DFT results

Compound, Symmetry, Method, Result
Sr₂RuGa, R3m, PBEsol+DMFT, long-time d-shell moment in the paramagnet (maximum over sites) 0.096 Bohr magnetons; maximum equal-time d-shell moment 1.379 Bohr magnetons
Co3AuN, Pm-3m, PBEsol+DMFT, long-time d-shell moment in the paramagnet (maximum over sites) 0.914 Bohr magnetons; maximum equal-time d-shell moment 1.621 Bohr magnetons; ratio of the quasiparticle effective mass to the band mass 2.990